Calculated properties

| compound | symmetry | method | energy of the lowest competing structure from a structure search relative to this crystal (both relaxed with an MLIP only) [meV atom⁻¹] |
|---|---|---|---|
| orthorhombic PbBeO₂ (lead beryllium oxide) | C222₁, No. 20 | a learned potential | -128 |